Computed values

Ti3MoIr (space group Cmcm) / r²SCAN / elastic stiffness C44 75.6 GPa / elastic stiffness C55 131 GPa / elastic stiffness C66 76.9 GPa